Simulation summary

We ran HSE06 on NaMg₁₄GaS₁₆ in I4/mmm and found that its calculated energy gap is 2.83 eV. We ran r²SCAN+U on Ba₃PtV₄(PO₄)₈ in P1 (remark: the magnetic order is undecided) and found that its highest magnetic moment on any atom is 0.83 μB, its magnetization is 0.07 T and its min(E_non-FM) − EFM is 0.0 meV per magnetic atom. We ran r²SCAN on BaLaO in P4/nmm and found that its ΔHf is -2.03 eV per atom. When W2MoO9 in P-1 is calculated with r²SCAN+U, the atomic volume is 13.9 Å3/atom.